Calculated properties

## free-standing α-Al2O3(0001) thin film (corundum, R-3c, 7 cation layers), Miller-indexed on a 4.8 × 4.8 × 13.0 Å cell, 2×2 surface supercell, no adsorbates, 1 Ga replacing Al per 78 Å² cell in the first subsurface cation layer
r2SCAN on r2SCAN+rVV10 geometries results
remark: not checked against measurements
solution energy (taking up β-Ga2O3 and giving off corundum): 0.204 eV per Ga
change on doping in the vacuum-level step (face near the dopants minus far face): -0.01 eV

## m-ZrO2, substitutional hafnium on the zirconium site adjacent to substitutional lanthanum on the zirconium site, charge 0, spin 1/2, about C1 symmetry, nucleus: La with 7 O at 2.25 to 2.45 Å, part of the defect, 2.38 Å from the atom with the most spin
PBEsol on HSE06 geometries results
remark: a lower, rearranged state exists; the isotropic part lacks core polarization
isotropic ¹³⁹La hyperfine coupling a: 90.0 MHz
axial ¹³⁹La hyperfine coupling b (A∥ = a + 2b): 43.2 MHz

## Ta2O5 glass, reaction Ta-O + H2S → Ta-SH + H-O of one molecule with one Ta-O bond, transition structure for scission of a representative 2.02 Å bond in a 167° Ta–O–Ta bridge, target Ta bound to 6 O, departing O to 2 Ta
r2SCAN+rVV10 results
remark: a learned potential made the glass; the attacked bond doesn't fully break
Bader charge of the attacked Ta: 2.89 e
Bader charge of the leaving O: -1.20 e
Bader charge of the molecule's S: -0.36 e
Bader charge of the transferred H: 0.50 e

## amorphous In-Ga-O with In:Ga = 2:1, O atom (bonded to 3 In; 2.39 Å from the defect) at interstitial H (charge -1; as H on metal; nearest metals In at 1.8 Å, In at 1.8 Å, Ga at 3.0 Å, Ga at 3.1 Å and In at 3.3 Å)
LAK on r2SCAN geometries results
remark: such values missed their lab check; a learned potential made the glass; usually not the lowest form at this charge
quadrupole coupling C_Q of ¹⁷O: 5.82 MHz

## Ta2C [P-3m1, trigonal], vacancy-mediated migration of cadmium, Ta-substitutional, in a pair with V_Ta, rich limits at Δμi = 0 or zero vacancy formation energy, whichever is reached first, without other compounds
r2SCAN meta-GGA results
remark: this method missed its lab check; diffusion in real samples may be far faster
activation energy of diffusion with equilibrium vacancies (Ta-rich): 8.37 eV
activation energy of diffusion with equilibrium vacancies (C-rich): 7.27 eV

## 4H-SiC, substitutional boron on the silicon site adjacent to substitutional phosphorus on the silicon site, 4H polytype, charge 0, Cs symmetry, local vibrational mode: the 2nd highest of 3 found about its light atoms, in a phonon gap
r2SCAN meta-GGA results
remark: its lab check passed, but had no case like this; the defect has a further local mode, which wasn't calculated
isotope shift of the harmonic wavenumber (¹⁰B in place of ¹¹B at the defect's B): 7.2 cm-1

## Si52N56H16 model of Si-rich a-SiN:H with 13% hydrogen content, reaction Si-N + HCl → Si-Cl + H-N of one molecule with one Si-N bond, lowest among the bonds of this kind examined
rev-vdW-DF2 on r2SCAN+rVV10 geometries results
remark: the same calculation in r2SCAN+rVV10 missed its lab check on reaction energies; the glass is a bond-switching model
reaction energy (from the free gas and the empty glass, negative if favourable): -0.81 eV

## amorphous InGaZnO4 of low density (4.75 g/cm³), Zn atom (bonded to 4 O; 3.17 Å from the defect) at an O vacancy holding two H (charge 0; as two H on metals; the missing O was bonded to 1 In and 3 Zn; nearest metals Zn at 1.8 Å, In at 1.9 Å, Zn at 2.0 Å, Zn at 3.2 Å and Zn at 3.2 Å)
LAK on r2SCAN geometries results
remark: such values missed their lab check; a learned potential made the glass; includes a lasting rearrangement of the glass
quadrupole coupling C_Q of ⁶⁷Zn: -7.8 MHz

## alpha-cristobalite SiO2 (101) surface carrying 4.9 × 10¹⁴ single silanols/cm², gain peak (mostly the O-H stretch of hydrogen-bonded OH bonded to Si; the lower in wavenumber of 2 such) in the infrared difference spectrum (after less before, reacting groups only, field normal to the surface, 20 cm-1 line width) of the step O-H* + RuCpEt(CO)2 → O-Ru(C5H5)(CO)2* + C2H6, cell area 1.6 nm²
r2SCAN+rVV10 results
remark: not checked against measurements; the product may have lower forms
infrared intensity gained (per cell, as that of one line of the same height): 23 km/mol

## rutile SnO2 [P42/mnm], Zn on Sn's site, charge -1, spin 1/2, about Cs symmetry, nucleus: Sn with 6 O at 2.01 to 2.08 Å, 4.69 Å from the atom with the most spin
DD-PBE0 on HSE06 geometries results
net spin on the atom (in its Voronoi cell): 0.000 electrons

## Ru [P63/mmc, hexagonal], Ti_Ru + O_i defect complex, supercell: 96 sites, separation: 1.86 Å, shared host neighbors: none, Ru neighbors of O: 3
r2SCAN meta-GGA results
shortest O-Ru distance: 1.88 Å

## Ir(C2H4)2(acac) adsorbed on Ir(211) precovered with 6.6 CH3 per nm², 1.82 nm² cell, acac: acetylacetonate
r2SCAN+rVV10//rev-vdW-DF2 results
remark: the same calculation in rev-vdW-DF2 missed its lab check on clean surfaces
adsorption energy (negative if bound): -0.89 eV

## pristine molybdenum (110) substrate, C atom (bonded to 3 H and C) of intact adsorbed Pt(MeCp)Me3, surface concentration Γ = 0.89 nm⁻²
PBEsol ΔSCF on r2SCAN+rVV10 geometries results
remark: its lab check passed, but had no case like this; partly dissociated, with a bond stretched by over 18%
core-level C 1s binding energy (from the Fermi level, calibrated to one measured line): 284.95 eV

## amorphous oxide with a metal composition of In:Ga:Zn = 2:3:1, Ga atom (bonded to 4 O; 2.61 Å from the defect) at interstitial H (charge +1; as a hydroxyl; nearest metals Zn at 2.3 Å, Ga at 2.6 Å, In at 2.6 Å, In at 2.7 Å and Ga at 2.9 Å)
HSE06 on r2SCAN geometries results
remark: such values missed their lab check; a learned potential made the glass
quadrupole coupling C_Q of ⁷¹Ga: 15.5 MHz

## amorphous In-Ga-O with In:Ga = 1:5, In atom (bonded to 6 O at 2.08 to 2.23 Å), non-defective cell, melt-quench realization 4
LAK on r2SCAN geometries results
remark: such values missed their lab check, which had only other elements; a learned potential made the glass
quadrupole coupling C_Q of ¹¹⁵In: 154 MHz

## wurtzite GaN with Zn on 16.7% of the cation sites and Ti on 16.7% of the cation sites, (0001) film at 0% biaxial strain, one quasi-random Ga32Zn8Ti8N48 cell, uniform polarization reversal through the layered hexagonal structure
r2SCAN+rVV10 results
mean travel of the anions relative to the cations: 1.258 Å
effective charge of an anion over its travel: -2.98 e

## MgO, substitutional boron on the magnesium site adjacent to a vacancy on the magnesium sublattice, charge -1, Cs symmetry, local vibrational mode: the 3rd highest of 4, mainly a stretch of O-B
r2SCAN meta-GGA results
remark: its lab check passed, but had no case like this
harmonic wavenumber: 828 cm-1
harmonic wavenumber (¹⁰B in place of ¹¹B at the defect's B): 832 cm-1

## gaseous GeMe3(NiPr2)⁺, doublet, cation of: (diisopropylamino)trimethylgermane
ωB97X-D3(BJ) results
Hirshfeld charge on the Ge atom: 0.48 e
Hirshfeld charge on each methyl ligand: -0.01 e
Hirshfeld charge on the diisopropylamido ligand: 0.54 e
Hirshfeld spin population on the Ge atom: 0.02
Hirshfeld spin population on each methyl ligand: 0.02
Hirshfeld spin population on the diisopropylamido ligand: 0.94

## SiO2/4H-SiC structure (polar faces) after nitridation, Si atom (bonded to 4 C at 1.85 to 1.93 Å; 1.8 Å from the defect's centre; 1.4 Å into the 4H-SiC from the interface at the C face (000-1) of 4H-SiC) at a C dangling bond (backed by three Si) (charge 0; spin moment 1 μB; 1.0 Å into the 4H-SiC from the interface at the C face (000-1) of 4H-SiC) in a stack
r2SCAN ΔSCF on HSE06 geometries results
remark: atoms' shifts narrowly missed their lab check; one small model of the interface; the mean of any spin-split line; the frozen core made Si's shifts 12% too large in test molecules
core-level Si 2p binding-energy shift (relative to the same atom without the defect): -0.06 eV

## adatom of chlorine on the Mo3Si(110) surface terminated by silicon atoms, Cl coverage 1.5 atoms/nm², lowest-energy site
r2SCAN+rVV10 on rescaled rev-vdW-DF2 geometries results
remark: the same calculation in rev-vdW-DF2 missed its lab check on pure metals
adsorption energy (Cl taken from gaseous HCl minus ½ H2, negative if exothermic): -1.02 eV

## hydroxylated anatase TiO2 (001) facet with 4.7 singly coordinated OH groups per nm², O atom (in C4H9O; bonded to C, and to Ti of the surface; accepting an H bond from O) of the adsorbed product of the step OH* + tBuOH → OtBu* + H2O, surface concentration Γ = 0.78 nm⁻²
r2SCAN+rVV10 results
remark: the real surface's full reconstruction is left out; the product may have lower forms
bond length O-C: 1.46 Å
bond length O-Ti (to the surface): 1.81 Å
hydrogen-bond length from H to its acceptor (accepted from O): 1.61 Å
height above the adsorbate-free surface's top heavy atom: 0.1 Å

## monoclinic (P21/c) ZrO2 with Sc on 3.12% of cation sites and H on 1.56% of anion sites, zero external stress, random alloy modelled by one Zr31ScO63H SQS
DFT (PBEsol) results
remark: not checked against measurements
energy relative to the polar Pca21 phase: -54.3 meV per formula unit

## Si, indium substitutional adjacent to a platinum substitutional, charge 0, spin 1/2, about Cs symmetry, nucleus: Si with 4 Si at 2.36 Å, 7.85 Å from the atom with the most spin, mean of 2 alike
HSE06 hybrid DFT results
remark: the isotropic part lacks core polarization
principal ²⁹Si hyperfine value (smallest in size): -8.39 MHz
principal ²⁹Si hyperfine value (middle in size): -8.73 MHz
principal ²⁹Si hyperfine value (largest in size): -15.5 MHz

## the aqueous cleavage of the Sc-O bond of Sc(OH)F(H2O)-OSc(OH)2(H2O) (a cluster model of Sc2O3) by H2O2 (keeping its O-O bond), 3 further explicit waters, etchant at 1 mol/L, a path on which the metal first binds the new group
ωB97M-V/SMD//B3LYP-D4 results
remark: this method missed its lab check; includes the metal's uptake of water; the metal may hold too few waters; forms with a further bridge, which can be much lower, were left out
electronic energy of the reactant complex relative to the separated reactants: -162.9 kJ/mol
electronic energy of the first transition state relative to the separated reactants (Sc-O forms): -140.5 kJ/mol
electronic energy of the first intermediate relative to the separated reactants (with the bond whole and a new group other than water on the metal): -151.9 kJ/mol
electronic energy of the second transition state relative to the separated reactants (H transfer): -152.0 kJ/mol
electronic energy of the second intermediate relative to the separated reactants (with the bond whole and a new group other than water on the metal): -174.8 kJ/mol
electronic energy of the third transition state relative to the separated reactants (Sc-O breaks): -129.6 kJ/mol

## F-covered HfN(100) at a coverage of 14.7 F atoms/nm², starting from the clean surface, 0.81 nm² surface cell
r2SCAN+rVV10 results
remark: a rebuilt layer, which a real surface needn't reach; from a provisional projection; r2SCAN+rVV10's magnetism here may be an artefact
mean ICOHP of the intact back bonds to N before the modification (surface Hf bonded to 1 F of the added atoms): -4.08 eV
mean ICOHP of the intact back bonds to N after the modification (surface Hf bonded to 1 F of the added atoms): -4.13 eV

## untwisted (0°) bilayer CdBr2 in the AbC BcA registry, site letters run upward through the stack, cations lowercase and anions uppercase
r2SCAN+rVV10 results
remark: not checked against measurements
energy relative to AbC AbC stacking: -0.38 meV per unit cell

## NH2/NH-terminated amorphous Si3N4 (4.3 NH2/nm², 4.3 NH/nm²), band of the scissor of NH2 bonded to Si (4 modes per cell) at the reacting site after the step N-H* + SiMe3(NMe2) → N-SiMe3* + HNMe2, cell area 1.2 nm²
DFT (PBEsol) results
remark: not checked against measurements; one small patch, and a learned potential made the glass; the product may have lower forms
infrared intensity (per cell, field normal to the surface): 62 km/mol

## GaEt3 adsorbed on bare AlN(10-10), coverage 1.08 per nm², reacted: split into GaC4H10 (on Al and N) and C2H5 (on Al), 1 Ga-C bond opened
ωB97M-V//r2SCAN+rVV10 results
remark: not checked against measurements; other products may be lower
reactive adsorption energy from the gas (negative if exothermic): -3.28 eV

## BN [F-43m], interstitial H next to interstitial H, charge +1, spin 1/2, about C3v symmetry, nucleus: H with 1 N at 0.98 Å and 1 B at 1.42 Å, part of the defect, 2.73 Å from the atom with the most spin
HSE06 hybrid DFT results
remark: this charge is never the stable one
isotropic ¹H hyperfine coupling a: -10.2 MHz
axial ¹H hyperfine coupling b (A∥ = a + 2b): 11.1 MHz
net spin on the atom (in its Voronoi cell): 0.015 electrons
net s spin on the atom (in its PAW sphere): -0.002 electrons
net p spin on the atom (in its PAW sphere): 0.006 electrons

## monolayer MoTe2 with an adsorbed Al_6 cluster, no reaction with the surface
HSE06+D3(BJ)//r2SCAN+rVV10 results
remark: the same calculation in r2SCAN+rVV10 missed its lab check
energy of the heaped or upright form less the flat-lying form: -0.40 eV

## sublimation 1/3 Sn3(Me)6S3(s) → SnC2H6S(g), crystallizing as discrete molecules in P43212, with Z = 4 for the primitive cell
rev-vdW-DF2 results
remark: this method missed its lab check on differences between like compounds
change in zero-point energy on sublimation: -5.6 kJ/mol

## B on Ta's site in amorphous Ta40W35Si25, mean over sites
r2SCAN meta-GGA results
remark: not checked against measurements; a learned potential made the glass; only 2 sites gave a value
substitution energy (against bulk B and bulk Ta): 1.89 eV